First-principles data

Within r²SCAN+rVV10, a free-standing (110) film of 8 cation layers cut from polar orthorhombic (Pca21) ZrO2 (polar axis c, 2×1 cell, bare) (remark: not checked against measurements) is found to have a mean cation Bader charge in cation layer 1 (counted from the surface, mean of both faces) of 2.59 e, a mean cation Bader charge in cation layer 2 (counted from the surface, mean of both faces) of 2.67 e, a mean cation Bader charge in cation layer 3 (counted from the surface, mean of both faces) of 2.68 e and a mean cation Bader charge in cation layer 4 (counted from the surface, mean of both faces) of 2.68 e.